When orthorhombic HfTaGe [Ima2] is calculated with PBEsol, the lowest optical phonon frequency at Γ (imaginary shown as negative) is 100.9 1/cm, the EPC constant λ is 0.378 and the mean free path of electrons at room temperature is 5.008 nm.

We ran rev-vdW-DF2 on t-selenium (shear strain of +3.38% between the [0001] and [11̄00] directions) and found that its lowest optical phonon frequency at Γ (imaginary shown as negative) is 113.6 1/cm.

When cubic IrCd₂ [Fm3̄m] is calculated with PBEsol, the lowest optical phonon frequency at Γ (imaginary shown as negative) is 136.4 1/cm, the EPC constant λ is 0.132 and the mean free path of electrons at room temperature is 26.93 nm.

When monoclinic Sc₄HfTiIr₆ [C2/m] (biaxially strained by +1% in the (100) plane) is calculated with PET-OMat-S (machine-learned potential), the lowest optical phonon frequency at Γ (imaginary shown as negative) is 62.07 1/cm.